Computed values

PBEsol run on Hf3Rh3SiGe2 (P-6) finished: atomic volume = 15.9 A^3/atom
PBE run on Li2TaSbO6 (#148) finished: unit cell dimension a = 5.213 Å, length of lattice vector c = 13.76 Å, D_calc = 6.344 g/cm^3, average nearest-neighbor distance = 1.980 Å, minimum distance between any two atoms = 1.975 Å
revPBE run on Sc2GaAlO6 (#146), Ge incorporated on the Ga sublattice, site fraction 1/4 finished: net μ_spin per cell = 0.999 μB, largest local magnetic moment (spin contribution) = 0.306 μB
r2SCAN run on tetragonal LaVO4 (#141), (110) facet, t_film = 5.3 Å finished: specific surface energy = 0.74 J m-2
PBEsol run on famatinite-type Cu3AsSe4 finished: near-Fermi-level density of states (DOS, window half-width ≈ 0.4 eV) = 0.387 states/eV per atom
LDA run on β-Ge3N4 (#176), (0001) facet, t_film = 7.8 Å (remark: doubtful: it includes the strain energy of another functional's geometry) finished: specific surface energy = 2.37 J m-2
PET-OMat-S (machine-learned potential) run on Tl3AsSeS2 (Cm) (remark: doubtful: the cell and its end members may not have kept one structure) finished: mixing energy relative to Tl3AsSe3 and Tl3AsS3 in the R3m structure = -0.193 meV/atom
LDA run on Pb5S4Se (I4/mmm), (110) surface, 5.9 Å film (remark: doubtful) finished: specific surface energy = 0.23 J m-2